Computed values

DFT-LDA run on Zn4CdMgO6 [Cmmm] (remark: doubtful: the gap is so narrow that the bands may be inverted) finished: effective mass of electrons = 0.21 m_0
rev-vdW-DF2 run on Br2ICl [C2/m] finished: effective mass of electrons = 1.53 m_0
mBJ run on LaSc3Al4O12 [Im-3m] finished: effective mass of electrons = 0.98 m_0
DFT-LDA run on CaO4Cl2 [Ccce], sheet, 2 layers finished: effective mass of electrons = 0.66 m_0
r2SCAN+rVV10 run on BeMg3Te4 [P-43m] (remark: doubtful) finished: effective mass of electrons = 0.33 m_0
HSE06 hybrid DFT run on BaTeSe2 [C2/c] finished: effective mass of electrons = 0.22 m_0
r2SCAN meta-GGA run on Pb6STe4Se [Cm] (remark: doubtful) finished: effective mass of electrons = 0.16 m_0
r2SCAN+rVV10 run on MgPSe3 [R-3] (remark: doubtful: differences from other cells or methods may come from unequal k-meshes, smearings or other settings) finished: effective mass of electrons = 0.63 m_0
mBEEF run on AuNaI3 [C2/m] finished: effective mass of electrons = 0.37 m_0
HSE06 hybrid DFT run on cesium hexafluorobromate (CsBrF6) [R-3m] (remark: doubtful) finished: effective mass of electrons = 2.66 m_0
HISS run on GaAl4N5 [Immm] finished: effective mass of electrons = 0.51 m_0
r2SCAN+D3(BJ) run on Bi2Sb2S3Se3 [Pmc21], 2D sheet, 2 ML finished: effective mass of electrons = 0.25 m_0